SCAN run on Cs3Ag2I (P4/mmm) (remark: doubtful: it includes the strain energy of another functional's geometry) finished: E_form = -0.6 eV/atom
MACE-MPA-0 (machine-learned potential) run on Rb4HICl2 (Cmmm) finished: E_form = -1.5 eV/atom
r²SCAN run on Cd2Zn3S2Se3 (Imm2) finished: E_form = -0.8 eV/atom
PET-OMAD-S (machine-learned potential) run on ScHfCuZn (P4mm) finished: E_form = -0.2 eV/atom
GAM run on Ba2LaSbO6 (R-3) finished: E_form = -2.4 eV/atom
WC run on Cs2CoClF5 (I4mm) (remark: doubtful: it includes the strain energy of another functional's geometry) finished: E_form = -2.2 eV/atom
PBEsol run on GaBNP (Pmc21) finished: E_form = -0.4 eV/atom
rSCAN run on ScIrCoIn (F-43m) (remark: doubtful: it includes the strain energy of another functional's geometry) finished: E_form = -0.5 eV/atom
rev-vdW-DF2 run on MgSiO3 (Pmma) finished: E_form = -2.9 eV/atom [experiment: MgSiO3 (enstatite, Pbca): formation enthalpy = -1548.9 kJ/mol (298 K)]
mBEEF run on MoZr2TiN4 (Pmm2) (remark: doubtful: it includes the strain energy of another functional's geometry) finished: E_form = -1.4 eV/atom
PBEsol run on ScTiPd2 (P4/mmm) finished: E_form = -0.7 eV/atom
PET-MAD-S 1.6 (machine-learned potential) run on cadmium germanium nitride (CdGeN2) (I-42d) finished: E_form = -0.1 eV/atom
HSE06 run on Ba2SnOS3 (Immm) finished: E_form = -1.7 eV/atom
PET-OMat-S (machine-learned potential) run on PdNiSn (P42/mmc) finished: E_form = -0.2 eV/atom
SOGGA run on LaAgMgCd4 (P4/mmm) finished: E_form = -0.1 eV/atom
r²SCAN run on TiRuTe (F-43m) finished: E_form = -0.7 eV/atom
PET-MAD-S 1.6 (machine-learned potential) run on Ra3Sr2CaSe3Te3 (Cm) finished: E_form = -2.1 eV/atom
r²SCAN run on Ti2RuZn (P4/mmm) finished: E_form = -0.5 eV/atom
optB88-vdW run on Y4N2S2Se (C2/m) (remark: doubtful: it includes the strain energy of another functional's geometry) finished: E_form = -2.1 eV/atom
HSE06 run on AgCuAl2Te4 (I-42m) finished: E_form = -0.5 eV/atom
r2SCAN+D3(BJ) run on Ta2AgBr12 (P-1) finished: E_form = -1.1 eV/atom
PBEsol run on Cd5HgZn2Te8 (P3m1) finished: E_form = -0.3 eV/atom
r²SCAN run on ordered Mg0.5Cd0.5Se (R3m) finished: E_form = -1.1 eV/atom
PBEsol run on Sc2TiSnO7 (Cm) finished: E_form = -2.9 eV/atom